DFT results

1. CsZr4N5 [P63mc]: the learned potential PET-MAD, at its own relaxed structure and not DFT's MLIP-relaxed volume 14.28 Å^3/atom, MLIP formation energy (MLIP-relaxed structures) -1.617 eV atom⁻¹, energy relative to competing phases from a machine-learning potential at its own optimized geometries 61 meV/atom
2. CsLi4GaO4 [C222]: the learned potential PET-MAD, at its own relaxed structure and not DFT's MLIP-relaxed volume 12.25 Å^3/atom, MLIP formation energy (MLIP-relaxed structures) -1.965 eV atom⁻¹, energy relative to competing phases from a machine-learning potential at its own optimized geometries 56 meV/atom
3. orthorhombic BeHfSb [Cmcm, orthorhombic]: the learned potential PET-MAD, at its own relaxed structure and not DFT's MLIP-relaxed volume 17.65 Å^3/atom, MLIP formation energy (MLIP-relaxed structures) -0.347 eV atom⁻¹, energy relative to competing phases from a machine-learning potential at its own optimized geometries 117 meV/atom
4. tetragonal Cu6VSb [P4/mmm, tetragonal]: the learned potential PET-OMATPES, at its own relaxed structure and not DFT's MLIP-relaxed volume 13.00 Å^3/atom, MLIP formation energy (MLIP-relaxed structures) 0.029 eV atom⁻¹, energy relative to competing phases from a machine-learning potential at its own optimized geometries 82 meV/atom